First-principles data

PBE0 run on Cd5SSeTe3 (space group Cm, #8), under biaxial strain of +4.5% in the (001) plane finished: calculated minimum direct band gap = 1.762 eV
r2SCAN+rVV10 run on C4N5Se3 (space group P-1, #2), under biaxial strain of +1% in the (001) plane (remark: doubtful: the average over energy may be far from the value at the Fermi level itself, and can even change the other way) finished: DOS within ~0.4 eV of EF = 0.185 states/eV per atom
r²SCAN run on Ag2SiO3 (space group P212121, #19), +0.8% strain applied along the [010] axis finished: calculated minimum direct band gap = 1.020 eV
optB88-vdW run on BiGa2AlN4 (space group Aem2, #39) (remark: doubtful: it includes the strain energy of another functional's geometry) finished: ΔHf = -0.44 eV per atom
r²SCAN run on Pb4Ga4GeS12 (space group P-421c, #114), under biaxial strain of +3.6% in the (001) plane, other dimensions fixed finished: lowest optical phonon frequency at Γ (imaginary shown as negative) = 24.06 1/cm
PBEsol run on ScMnPt2 (space group P4/mmm, #123), under biaxial strain of -3.6% in the (001) plane, other dimensions fixed (remark: doubtful) finished: magnetocrystalline anisotropy energy E_MCA (positive favors an easy axis) = 0.544 meV/atom, uniaxial magnetocrystalline anisotropy constant Ku (positive for easy axis) = 6.103 MJ/m³
LDA (VWN) run on MgSe2 (space group P63/mmc, #194) (remark: doubtful: the cell's symmetry or starting geometry may have kept it from a lower structure) finished: DOS within ~0.2 eV of EF = 0.621 states/eV per atom
r2SCAN+D3(BJ) run on NbMoWSSe5 (space group Cm, #8) finished: DOS within ~0.2 eV of EF = 0.344 states/eV per atom
TM run on Si3Se4 (space group C2/m, #12) finished: DOS within ~0.2 eV of EF = 0.311 states/eV per atom
SOGGA11-X run on Na3PSe4 (space group Pmn21, #31) finished: calculated band gap = 4.56 eV
EAM (force field) run on TiPdNi4 (space group F-43m, #216), +2.4% strain applied along the [001] axis finished: volume per atom = 12.8 Å³ per atom
r2SCAN+rVV10 run on RuFeCoGa (space group F-43m, #216) finished: volume per atom = 12.4 Å³ per atom
PBEsol run on Cd2Mg5S7 (space group R3m, #160) finished: reciprocal of the direction-averaged inverse hole effective mass = 0.615 m₀
PET-MAD-S 1.6+D3(BJ) (machine-learned potential) run on Ag2TiF6 (space group P-31m, #162) finished: volume per atom = 14.2 Å³ per atom
rVV10 run on C16H10CdN4O2 (space group P-1, #2) finished: electron band mass = 4.13 m₀
TPSS run on NaLi2Rh3Se6 (space group R-3, #148) finished: electron band mass = 0.29 m₀
r²SCAN run on RbLiH2Br2Cl2 (space group C2, #5), C2 atomic arrangement with 22% mixed pairs finished: volume per atom = 25.3 Å³ per atom
MACE-MPA-0 (machine-learned potential) run on V2ZrCo3 (space group P4/mmm, #123) finished: bulk modulus B0 = 148 GPa
r²SCAN run on Ir5GaAl4 (space group P4/mmm, #123), using the Co5GaAl4 cell parameters finished: DOS within ~0.2 eV of EF = 0.178 states/eV per atom, modulus of rigidity (Hill average) = 220.9 GPa, E_Hill = 581.4 GPa, elastic tensor component C11 = 766.2 GPa, elastic tensor component C12 = 405.3 GPa, elastic tensor component C13 = 406.5 GPa
r²SCAN run on Zr2Sn (space group P63/mmc, #194) finished: ΔHf = -0.54 eV per atom
HSE06 run on U2BiN2 (space group I4/mmm, #139), under biaxial strain of +0.8% in the (001) plane finished: DOS within ~0.2 eV of EF = 0.481 states/eV per atom, spin polarisation near the Fermi level = 55.01 %, largest atomic spin magnetic moment = 1.406 μB
PBEsol run on LuNb2Al4 (space group I4/mmm, #139) finished: ΔHf = -0.40 eV per atom
r²SCAN run on Al3B4P5As2 (space group Imm2, #44) finished: lattice parameter along the a axis = 3.490 Å, b = 3.500 Å, c = 36.07 Å, calculated density = 3.233 g cm⁻³, mean nearest-neighbor separation = 2.150 Å, minimum first-shell distance around Al = 2.291 Å
PBEsol run on Fe10SnPb (space group C2/m) finished: DOS within ~0.4 eV of EF = 0.889 states/eV per atom, spin polarisation near the Fermi level = -8.35 %, largest atomic spin magnetic moment = 2.487 μB